First-principles data

| crystal | symmetry | functional | remark | result |
|---|---|---|---|---|
| GeVI₄ | C2/m | r2SCAN+U+rVV10 | - | magnitude of the V quadrupole coupling constant 0.379 MHz; highest zero-field quadrupole resonance frequency of the V nuclei 0.081 MHz |
| CsK₂YbCr₂O₈ | Cm | r2SCAN+U | - | E_form -2.3 eV atom⁻¹ |
| Ba₂Pt₄CuSb₃ | P-4m2 | DFT-r2SCAN | - | magnitude of the Cu quadrupole coupling constant 11.3 MHz; highest zero-field quadrupole resonance frequency of the Cu nuclei 5.66 MHz |
| C10H10Li2O8S2 | P21/c | DFT-HSE06 | - | computed band gap 3.8 eV |
| AgIn(SeO3)2 | Pnma | r2SCAN shifted to the HSE06 gap | - | threshold energy for direct absorption of 1 per micrometer 5.12 eV; computed absorption onset relative to the band gap 0.42 eV; threshold energy for direct absorption of 10 per micrometer 5.59 eV; linear absorption coefficient (direct transitions, 589 nm) 0.00 per μm; ideal solar cell efficiency for a 0.5 μm thick absorber with direct absorption only 0.0 % |
| Ga2ZrI6 | R-3 | r2SCAN+rVV10 | - | ΔE(VB1–VB2) 0.88 eV |
| La₂Au₃Zn₄Sn | P-4m2 | DFT-r2SCAN | - | Zn 3d PDOS per atom integrated over occupied states 10; occupied Zn 3d band centre relative to EF -7.47 eV; Sn 5s PDOS per atom integrated over occupied states 1.6; occupied Sn 5s band centre relative to EF -7.64 eV; Sn 5p PDOS per atom integrated over occupied states 3.4; occupied Sn 5p band centre relative to EF -3.08 eV |
| HoErO₂(CN₂) | P3m1 | DFT-r2SCAN | - | ab-plane effective electron mass 0.59 m_0; me* along c 1.2 m_0 |
| ScZrTe₃ | C2/m | r2SCAN+rVV10 | - | unscreened intraband plasma energy 3.06 eV; minimum unscreened ħω_p over polarizations 2.21 eV; energy of the lowest-lying plasmon 16.90 eV; solar energy absorption of an opaque layer 61 %; luminous transmittance of a 10 nm thick film 35 %; width of the photon-energy range with hyperbolic dispersion 0.00 eV |
| K2Pu2Br7 | Cmmm | r2SCAN+rVV10 | - | volume magnetization μ0M 0.33 T; spin polarization at the Fermi level 100 % |
| CsGaAsH | P3m1 | r2SCAN+rVV10 | - | closest Ga–H contact distance 1.61 Å; closest Ga–As contact distance 2.50 Å; closest Cs–H contact distance 2.76 Å |
| K₄Ge(P₂S₆)₂ | C2/c | r2SCAN+rVV10 | - | band-gap shift per unit pressure -90.8 meV/GPa; computed band gap volume deformation potential 1.41 eV; computed volume deformation potential of the minimum direct band gap 1.45 eV; bulk modulus (K) 15.5 GPa |
| La3CrIn3Ge2 | P-62m | DFT-r2SCAN | - | net spin moment 0.0 μB per atom |
| AgSnTeSe₄ | Imma | r2SCAN+rVV10 | - | Ag 4d PDOS per atom integrated over occupied states 9.8; occupied Ag 4d band centre relative to EF -4.36 eV; Sn 5s PDOS per atom integrated over occupied states 1.5; occupied Sn 5s band centre relative to EF -7.38 eV; Sn 5p PDOS per atom integrated over occupied states 2.0; Te 5s PDOS per atom integrated over occupied states 2.0 |
| K₂PbCdCl₆ | P4mm | r2SCAN + spin-orbit coupling | - | VB spin splitting 0.00 meV; linear spin-splitting coefficient for holes 0.08 eV Å; SOC-induced conduction-band spin splitting 110 meV; spin-splitting coefficient α for conduction electrons 0.43 eV Å |
| Na2YSbSe4 | P2/m | r2SCAN+rVV10 shifted to the HSE06 gap | - | computed absorption onset relative to the band gap 0.37 eV; threshold energy for direct absorption of 10 per micrometer 2.64 eV; linear absorption coefficient (direct transitions, 589 nm) 1.1 per μm; ideal solar cell efficiency for a 0.5 μm thick absorber with direct absorption only 16.6 % |
| EuPt₂Si₂ | I4/mmm | DFT-r2SCAN | - | avg. Bader charge (Eu) 1.43 e; avg. Bader charge (Pt) -1.25 e; avg. Bader charge (Si) 0.53 e |
| AlOCl | Pca2₁ | r2SCAN+rVV10 shifted to the HSE06 gap | - | real part of the refractive index for E ∥ a at 589 nm 1.61; b-axis refractive index at 589 nm 1.69; index of refraction for c-polarized light (589 nm) 1.62 |
| Na2BiInO4 | P2/m | DFT-r2SCAN | - | ΔE(VB1–VB2) 1.57 eV |
| CmSi₂ | I4₁/amd | DFT-r2SCAN | - | d(log moment)/d(log volume) 0.10; bulk modulus (K) 86.2 GPa |
| BaVS₃ | Cc | DFT-r2SCAN | - | E_form -1.7 eV atom⁻¹ |
| Hf₈AgZn₃ | P4/mmm | DFT-r2SCAN | - | closest Hf–Zn contact distance 2.89 Å; closest Hf–Ag contact distance 3.00 Å |
| Sr₅Ca | Amm2 | DFT-r2SCAN | - | orbital-resolved DOS at EF for Sr 4d (eV⁻¹ per Sr atom) 0.41; orbital-resolved DOS at EF for Ca 3d (eV⁻¹ per Ca atom) 0.33 |
| TiMoGe₄ | Cmmm | DFT-r2SCAN | - | ⟨ε2^inter⟩ (800–2500 nm) 30 |
| Sc2S | P4/nmm | DFT-r2SCAN | metallic, and in good metals electrons carry most of the heat | electronic thermal conductivity κe at 300 K estimated using the Wiedemann-Franz law 11 W/m-K; B/G ratio 1.58; longitudinal speed of sound 6.67 km s⁻¹; transverse sound velocity 3.91 km s⁻¹; Debye sound velocity vD 4.34 km s⁻¹; θD 471 K; κ_min 1.1 W/m-K |
| Sc₅Mg₂Cu₂Ag | P4/mbm | DFT-r2SCAN | - | ε2 at 3 eV excluding the intraband (Drude) term 8.3; ε2 at 5 eV excluding the intraband (Drude) term 8.6 |
| Sc₃Cu₂Ge₄ | C2/m | DFT-r2SCAN | - | L* 77; color coordinate a* -1; CIELAB b* 2; C* value in CIELAB color space 2 |
| Ca₂Au₅Sn | I4mm | DFT-r2SCAN | - | Vzz(Ca) 1.12 ×10²¹ V/m²; EFG asymmetry (Ca) 0.83; magnitude of the Ca quadrupole coupling constant 1.10 MHz; highest zero-field quadrupole resonance frequency of the Ca nuclei 0.219 MHz; Vzz(Sn) 3.75 ×10²¹ V/m²; EFG asymmetry (Sn) 0.00 |
| Ni₅Ga₂Al | Cmmm | DFT-r2SCAN | - | density of states at the Fermi level 0.46 per eV per atom |
| Bi₂NiTiO₆ | R3 | r2SCAN+U | - | magnitude of the Ti quadrupole coupling constant 13.5 MHz; highest zero-field quadrupole resonance frequency of the Ti nuclei 2.89 MHz |
| ZrMnRhIr | F-43m | DFT-r2SCAN | - | cell volume per atom 16 Å³ per atom |
| MoPd₃Cu₂ | P4/mmm | DFT-r2SCAN | - | Vzz(Mo) -0.01 ×10²¹ V/m²; Vzz(Cu) 0.24 ×10²¹ V/m²; EFG asymmetry (Cu) 0.00; magnitude of the Cu quadrupole coupling constant 1.27 MHz; highest zero-field quadrupole resonance frequency of the Cu nuclei 0.636 MHz |